Simulation summary

Task: estimate the r2SCAN meta-GGA result for a (100)-oriented surface of tetragonal Au2 Ga1 Sr1 Zn1 [I-4m2] (8.6 Å slab).
Answer: mean nearest-neighbour (NN) spacing 2.722 angstrom, geometric slab thickness excluding atomic radii 6.536 angstrom and minimum nearest-neighbour distance 2.567 angstrom

Q: What does HSE06 hybrid DFT give for a (111)-oriented surface of cubic In3 Sn1 [Pm-3m] (8.1 Å slab) (remark: doubtful)?
A: The DOS within ~0.2 eV of EF is 0.334 states/eV per atom.